rock salt caesium chloride(001) surface in Fm-3m, No. 225, 3.4 Å thick by DFT (PBE) (remark: doubtful: it includes the strain energy of another functional's geometry) -> E<sub>surf</sub> 0.09 J m⁻²
δ′-NbN in P63/mmc, (10-10) surface, 10.3 Å film by DFT (PBE) -> workfunction 3.72 eV; vs experiment: NbN (phase not stated): work function 3.92 eV
W<sub>3</sub>Ge<sub>2</sub>Si<sub>4</sub>(001) surface in C2/m, No. 12, 13.5 Å thick by DFT (PBEsol) -> workfunction 4.16 eV
rhombohedral elemental bismuth(0001) surface, 3.9 Å thick by PET-OMat-S (machine-learned potential) -> E<sub>surf</sub> 0.17 J m⁻²; vs experiment: Bi (phase not stated): mean surface energy 0.521 J/m² (512 K, in vacuum or argon)